DFT results

[LDA] antipolar o-Hf0.5Zr0.5O2 (Pbca) with 6.25% Er cation substitution compensated by 1.56% vacancies on the O sublattice, polar-phase (001) in-plane lattice, ε_∥ = 0%, this phase in its lowest-energy epitaxial orientation, single quasirandom Hf15Zr15Er2O63 supercell (remark: not checked against measurements): shortest edge of the pseudocubic cell = 5.011 Å, middle edge of the pseudocubic cell = 5.031 Å, longest edge of the pseudocubic cell = 5.206 Å
[GGA-PBEsol] antipolar orthorhombic (Pbca) ZrO2 with La on 12.5% of the cation sites and compensating vacancies on 3.12% of the O sites, clamped to the polar phase's (111) plane at +2% biaxial strain, in its own lowest orientation, one quasi-random Zr28La4O62 cell (remark: not checked against measurements): shortest edge of the pseudocubic cell = 5.162 Å, middle edge of the pseudocubic cell = 5.198 Å, longest edge of the pseudocubic cell = 5.292 Å
[r²SCAN] tetragonal (P42/nmc) Hf0.5Zr0.5O2 with Sr on 6.25% of the cation sites and Ta on 12.5% of the cation sites, stress-free, one quasi-random Hf13Zr13Ta4Sr2O64 cell (remark: not checked against measurements; the tetragonal cell is distorted, and is tetragonal only on average): shortest edge of the pseudocubic cell = 5.117 Å, middle edge of the pseudocubic cell = 5.133 Å, longest edge of the pseudocubic cell = 5.170 Å
[HSE] tetragonal (P42/nmc) HfO2 co-doped with 3.12 at.% La and 3.12 at.% P (cation basis), σ = 0, single SQS configuration, Hf30LaPO64 (remark: not checked against measurements; the tetragonal cell is distorted, and is tetragonal only on average): shortest edge of the pseudocubic cell = 5.085 Å, middle edge of the pseudocubic cell = 5.089 Å, longest edge of the pseudocubic cell = 5.212 Å
[GGA-PBEsol] antipolar o-HfO2 (Pbca) with 6.25% Y cation substitution compensated by 1.56% vacancies on the O sublattice, polar-phase (001) in-plane lattice, ε_∥ = 0%, this phase in its lowest-energy epitaxial orientation, single quasirandom Hf30Y2O63 supercell (remark: not checked against measurements): shortest edge of the pseudocubic cell = 5.033 Å, middle edge of the pseudocubic cell = 5.060 Å, longest edge of the pseudocubic cell = 5.241 Å
[GGA-PBEsol] tetragonal (P42/nmc) Hf0.5Zr0.5O2 co-doped with 3.12 at.% Ca and 6.25 at.% Ta (cation basis), σ = 0, single SQS configuration, Zr15Hf14Ta2CaO64 (remark: not checked against measurements; the tetragonal cell is distorted, and is tetragonal only on average): shortest edge of the pseudocubic cell = 5.081 Å, middle edge of the pseudocubic cell = 5.087 Å, longest edge of the pseudocubic cell = 5.149 Å
[r²SCAN] antipolar orthorhombic (Pbca) HfO2 with Sr on 3.12% of the cation sites, compensating vacancies on 1.56% of the O sites and uncompensated vacancies on 1.56% of the O sites, stress-free, one quasi-random Hf31SrO62 cell (remark: not checked against measurements): shortest edge of the pseudocubic cell = 5.012 Å, middle edge of the pseudocubic cell = 5.088 Å, longest edge of the pseudocubic cell = 5.244 Å
[GGA-PBEsol] antipolar o-Hf0.5Zr0.5O2 (Pbca) with 12.5% of cation sites occupied by Al and 6.25% by Mo, σ = 0, single SQS configuration, Hf13Zr13Al4Mo2O64 (remark: not checked against measurements): shortest edge of the pseudocubic cell = 4.963 Å, middle edge of the pseudocubic cell = 5.014 Å, longest edge of the pseudocubic cell = 5.183 Å